Computed values

PET-OMat-S (machine-learned potential) predicts that trigonal Cd1 S1 Se1 Zn1 (space group P3m1, #156) (+0.5% biaxial strain in the (0001) plane) has a volume per atom of 25.0 Å3/atom. DFT (PBEsol) gives trigonal Mg6 S1 Se4 Te1 (space group P3m1, #156) a volume per atom of 26.6 Å3/atom. r2SCAN meta-GGA gives Au2AgBi (space group P-6m2) (on the lattice of Au2AgSn) a mean density of states in a window of roughly ±0.2 eV centred on E$_{F}$ of 0.381 states/eV per atom and a mean Fermi speed of 9.174 10⁵ m/s. PET-OMat-S (machine-learned potential) gives zinc-blende AlP (space group F-43m) (-2% biaxial strain in the (001) plane) a volume per atom of 20.4 Å3/atom.